Computed values

We ran GGA-PBE on GeSi3O8 (P321) (P321 order with 12% unlike pairs) and found that its energy relative to the P3 order is -4.984 meV/atom.